First-principles data

Calculations on Ag₅Sr₂Zn₁₂ (space group R3̄m) with r²SCAN yield a bare intraband plasma frequency ħω_p of 4.65 eV, a lowest unscreened intraband plasma energy over electric-field directions of 4.41 eV, a lowest plasmon energy ħω_pl of 10.10 eV, a LSPR quality factor −ε′/ε″ (λ = 633 nm) of 1.3, an opaque-surface solar absorptance α_sol of 22 % and a daylight transmittance of a 10 nm film of 28 %.

Calculations on Ga₃Rh₂Y (space group Cmcm) with r²SCAN yield a bare intraband plasma frequency ħω_p of 4.30 eV, a lowest unscreened intraband plasma energy over electric-field directions of 3.60 eV, a lowest plasmon energy ħω_pl of 14.42 eV, a LSPR quality factor −ε′/ε″ (λ = 633 nm) of 0.46, an opaque-surface solar absorptance α_sol of 43 % and a daylight transmittance of a 10 nm film of 38 %.

With r²SCAN, we obtain for KLi4Cu3F12 (space group Im-3) a bare intraband plasma frequency ħω_p of 0.16 eV, a lowest plasmon energy ħω_pl of 22.66 eV, an onset of interband transitions of 3.24 eV, an opaque-surface solar absorptance α_sol of 92 %, a daylight transmittance of a 10 nm film of 94 % and an average interband contribution to Im(ε) in the 800–2500 nm range of 0.11.

Calculations on GeLa₄Pd₃ (space group Pmm2) with r²SCAN yield a bare intraband plasma frequency ħω_p of 3.05 eV, a lowest unscreened intraband plasma energy over electric-field directions of 1.58 eV, a lowest plasmon energy ħω_pl of 11.16 eV, a LSPR quality factor −ε′/ε″ (λ = 633 nm) of 0.11, an opaque-surface solar absorptance α_sol of 46 % and a daylight transmittance of a 10 nm film of 31 %.

With r²SCAN, we obtain for CuRu₃Zr₄ (space group Pmmm) a bare intraband plasma frequency ħω_p of 4.41 eV, a lowest unscreened intraband plasma energy over electric-field directions of 3.62 eV, a lowest plasmon energy ħω_pl of 12.75 eV, a LSPR quality factor −ε′/ε″ (λ = 633 nm) of 0.11, an opaque-surface solar absorptance α_sol of 43 % and a daylight transmittance of a 10 nm film of 25 %.

Calculations on Ni8SbP2 (space group C2/m) with r²SCAN yield a bare intraband plasma frequency ħω_p of 3.72 eV, a lowest unscreened intraband plasma energy over electric-field directions of 2.85 eV, a lowest plasmon energy ħω_pl of 20.01 eV, a LSPR quality factor −ε′/ε″ (λ = 633 nm) of 0.10, an opaque-surface solar absorptance α_sol of 44 % and a daylight transmittance of a 10 nm film of 30 %.

With r²SCAN, we obtain for AuBa₂Pd₄Sb₃ (space group P4̄m2) a bare intraband plasma frequency ħω_p of 4.01 eV, a lowest unscreened intraband plasma energy over electric-field directions of 2.97 eV, a lowest plasmon energy ħω_pl of 11.74 eV, a LSPR quality factor −ε′/ε″ (λ = 633 nm) of 0.24, an opaque-surface solar absorptance α_sol of 47 % and a daylight transmittance of a 10 nm film of 45 %.

With r²SCAN+rVV10, we obtain for BiSbY₂ (space group I4₁/amd) a bare intraband plasma frequency ħω_p of 2.21 eV, a lowest plasmon energy ħω_pl of 14.89 eV, an opaque-surface solar absorptance α_sol of 59 %, a daylight transmittance of a 10 nm film of 34 %, a hyperbolic bandwidth of 0.00 eV and an average interband contribution to Im(ε) in the 800–2500 nm range of 8.5.